Computed values

Calculations on the HBr adsorbate on the Si termination of HfSi(210) (axis convention b < c < a) with rev-vdW-DF2 yield a shortest bond from adsorbate Br to surface Hf of 2.86 Å and a Br-H bond length within the adsorbate of 1.46 Å.